Calculated properties

formula  symmetry  system  functional  remark  result
Ta4MoSSe9  Cm, monoclinic  antimony substituting for selenium (site 9 of 9), 1/27 substitution  OFR2  doubtful: it includes the strain energy of another functional's geometry  substitution energy E_sub 1.94 eV
VCuAl  -  (001) thin film, ~8 Å thick, outermost Cu replaced by Ag  HSE06  -  electronic DOS in a window of about ±0.2 eV centered on the Fermi energy 0.476 states/eV per atom
ScHfTe4  P2/m, monoclinic  nanosheet, 1-layer slab  r2SCAN  -  calculated band-gap energy 0.00 eV
CdHgSTe  Pm, monoclinic  neutral mercury antisite on the cadmium site (next to 2 S and 2 Te), 24-atom host supercell, chemical potentials taken from the elemental phases  r²SCAN-L  doubtful: it includes the strain energy of another functional's geometry  E_f 1.02 eV